Computed values

compound  case  functional  remark  E$_f$(strained) − E$_f$(unstrained) for q = +3 at E$_F$ = E$_{VBM}$, hydrostatic ΔV/V$_0$ = -1.5% [meV]  E$_f$(strained) − E$_f$(unstrained) for q = +3 at E$_F$ = E$_{VBM}$, hydrostatic ΔV/V$_0$ = +1.5% [meV]  strain-induced shift in formation energy under -2% in-plane biaxial strain on (001), q = +3, E$_F$ = E$_{VBM}$ [meV]  strain-induced shift in formation energy under +2% in-plane biaxial strain on (001), q = +3, E$_F$ = E$_{VBM}$ [meV]  formation energy at -1% strain under [100] uniaxial stress relative to the unstrained crystal, charge state +3, energetically most favourable orientation, Fermi level at the valence band maximum [meV]  formation energy at +1% strain under [100] uniaxial stress relative to the unstrained crystal, charge state +3, energetically most favourable orientation, Fermi level at the valence band maximum [meV]
gallium nitride  Mo substituting for Ga, ground-state configuration in each charge state  HSE06 hybrid DFT  not checked against measurements  143  -141  526  -118  200  18